Simulation summary

cubic TiW(100) [bcc (100)]/monoclinic MnPS$_{3}$(001) was studied in r2SCAN+rVV10, where its minimum atom–atom distance between film and substrate equals 2.35 Å and its interface dipole barrier equals -0.76 eV.

the AlAs$_{0.0625}$Sb$_{0.9375}$/In$_{0.875}$Ga$_{0.125}$As interface on GaSb(110) was studied in HSE06+SOC, where its conduction band offset of In$_{0.875}$Ga$_{0.125}$As with respect to AlAs$_{0.0625}$Sb$_{0.9375}$ equals -1.453 eV, its valence band offset of AlAs$_{0.0625}$Sb$_{0.9375}$ with respect to In$_{0.875}$Ga$_{0.125}$As equals 0.149 eV, its computed band gap E$_{g}$ of AlAs$_{0.0625}$Sb$_{0.9375}$ equals 1.481 eV and its computed band gap E$_{g}$ of In$_{0.875}$Ga$_{0.125}$As equals 0.177 eV.

Within HSE06+SOC, the Al$_{0.5}$Ga$_{0.5}$N/Al$_{0.0625}$Ga$_{0.9375}$N interface on GaN(10$\bar{1}$0) (remark: this method failed a lab check: barrier for holes) is found to have a valence band offset of Al$_{0.5}$Ga$_{0.5}$N with respect to Al$_{0.0625}$Ga$_{0.9375}$N of -0.216 eV.

ML HfSe$_{2}$ in contact with Pb(100) was studied in r2SCAN+rVV10 with HSE06 band edges (remark: this method failed a lab check: a barrier's change between two contacts, against spectra), where its n-SBH equals 0.211 eV and its p-SBH equals 0.925 eV.

Within r2SCAN+rVV10, I4/mmm In(001) on P4/mmm FePt(101) is found to have a work of separation of 2.31 J m-2, a minimum atom–atom distance between film and substrate of 2.66 Å and a V$_{CPD}$ of -0.80 eV.

rhombohedral Bi(0001)/tetragonal ZnGeP$_{2}$(110) was studied in r2SCAN+rVV10 (remark: this method failed a lab check: work of separation), where its work of separation equals 0.47 J m-2.

the a-La$_{0.6}$Ta$_{0.4}$O$_{1.38}$N$_{0.35}$/GaN interface was studied in r2SCAN with hybrid band edges (remark: a learned potential made the glass), where its valence band offset of GaN with respect to La$_{0.6}$Ta$_{0.4}$O$_{1.38}$N$_{0.35}$ equals -0.079 eV.

Within r2SCAN+rVV10, L12 HfIr$_{3}$(100)/tetragonal BaTiO$_{3}$(100) (remark: this method failed a lab check: work of separation) is found to have a work of separation of 3.35 J m-2.

Within r2SCAN, Zn impurity on the Ga site at the Pt(311)/GaN(10$\bar{1}$0) interface (impurity sheet density 2.02×10¹⁴ cm⁻²) (remark: the reference site may not be converged; an idealized interface; this method failed its lab check on Si and Ge) is found to have a segregation energy E$_{seg}$ from the GaN interior of -1.22 eV.

Within r2SCAN+rVV10, orthorhombic SrNbO$_{3}$(010)/α-Ga(111) is found to have a work of separation of 1.29 J m-2, a minimum atom–atom distance between film and substrate of 3.13 Å and a V$_{CPD}$ of -2.01 eV.

Within HSE06, cubic Si(100) covered by tetragonal BaTiO$_{3}$(100) (remark: this method missed its lab check) is found to have a valence band offset of BaTiO$_{3}$ with respect to Si of -2.22 eV and a conduction band offset of BaTiO$_{3}$ with respect to Si of -0.08 eV.

Within r2SCAN+rVV10 with HSE06 band edges, cubic KZnF$_{3}$(110) covered by perovskite GdScO$_{3}$(001) (remark: 4f levels left out) is found to have a valence band offset of GdScO$_{3}$ with respect to KZnF$_{3}$ of 2.10 eV and a conduction band offset of GdScO$_{3}$ with respect to KZnF$_{3}$ of 2.00 eV.

Sn in place of Si at the interface of NiSi(010) on Si(001) (1.69×10¹⁴ per cm²) was studied in HSE06 (remark: an idealized interface; the same calculation in r2SCAN failed its lab check), where its interface segregation energy E$_{seg}$ with respect to bulk Si equals -0.45 eV, its segregation energy E$_{seg}$ from the NiSi interior equals -0.81 eV, its ΔE for impurity transfer (bulk Si → bulk NiSi) equals 0.37 eV and its electron barrier change due to interface doping, Φ$_{Bn}$(doped) − Φ$_{Bn}$(clean) equals -0.05 eV.

Within r2SCAN+rVV10 with HSE06 band edges, tetragonal CuGaTe$_{2}$(110) covered by cubic InP(110) is found to have a valence band offset of InP with respect to CuGaTe$_{2}$ of -0.68 eV.

chalcopyrite MgGeP$_{2}$(110)/cubic AlP(110) was studied in r2SCAN+rVV10, where its work of separation equals 2.01 J m-2, its d$_{min}$ across the interface equals 2.33 Å and its interface dipole potential step equals -0.32 eV.

Within a dielectric-dependent hybrid+SOC, the PbZrO$_{3}$/Ba$_{0.5}$Ca$_{0.5}$Hf$_{0.75}$Ti$_{0.25}$O$_{3}$ interface on Sr$_{0.5}$Pb$_{0.5}$Hf$_{0.75}$Ti$_{0.25}$O$_{3}$(001) (remark: this method failed a lab check: barrier for electrons) is found to have a conduction band offset of Ba$_{0.5}$Ca$_{0.5}$Hf$_{0.75}$Ti$_{0.25}$O$_{3}$ with respect to PbZrO$_{3}$ of 0.047 eV.

Within r2SCAN+rVV10 with HSE06 band edges, rhombohedral PdCoO$_{2}$(0001)/monoclinic ZrS$_{3}$(001) (remark: this method failed a lab check: a barrier's change between two metals on one substrate) is found to have an n-SBH of 0.52 eV and a p-SBH of 1.45 eV.

the a-Hf$_{0.7}$Si$_{0.3}$O$_{2}$/ML MoSe$_{2}$ interface was studied in r2SCAN (remark: a learned potential made the glass; this method failed its lab check), where its insulator mass density ρ equals 6.655 g/cm^3 and its ε$_{∞}$ of the gate dielectric equals 3.374.

Within r2SCAN+rVV10, tetragonal PtS(100)/hexagonal LaSeF(0001) is found to have a work of separation of 1.00 J m-2, a minimum atom–atom distance between film and substrate of 2.43 Å and an interface dipole barrier of 2.11 eV.

the Ge/In$_{0.125}$Ga$_{0.875}$As$_{0.5625}$P$_{0.4375}$ interface on Ge(110) was studied in HSE06+SOC, where its valence band offset of Ge with respect to In$_{0.125}$Ga$_{0.875}$As$_{0.5625}$P$_{0.4375}$ equals 0.724 eV, its computed band gap E$_{g}$ of Ge equals 0.716 eV and its computed band gap E$_{g}$ of In$_{0.125}$Ga$_{0.875}$As$_{0.5625}$P$_{0.4375}$ equals 1.530 eV.

Ru(0001)/CeO$_{2}$(111) (fluorite type) was studied in r2SCAN+rVV10, where its interface distance d$_{int}$ equals 1.53 Å.

Within r2SCAN+rVV10, ML MoSSe (S side down) in contact with Au(110) is found to have a work of adhesion W$_{adh}$ for rigid separation of 0.842 J m-2, a vertical distance between the monolayer and the surface of 2.453 Å, a contact work function of 5.046 eV and a sheet-induced vacuum level shift of -0.978 eV.

the β-AlGaO$_{3}$/β-Ga$_{2}$O$_{3}$ interface on β-Al$_{1.5}$In$_{0.25}$Ga$_{0.25}$O$_{3}$(010) was studied in a dielectric-dependent hybrid+SOC (remark: this method failed a lab check: barrier for holes), where its valence band offset of β-AlGaO$_{3}$ with respect to β-Ga$_{2}$O$_{3}$ equals -0.011 eV.

Within HSE06+SOC, the GaAs/MgS$_{0.9375}$Se$_{0.0625}$ interface on GaAs(110) (remark: this method failed a lab check: barrier for electrons) is found to have a conduction band offset of MgS$_{0.9375}$Se$_{0.0625}$ with respect to GaAs of 0.509 eV.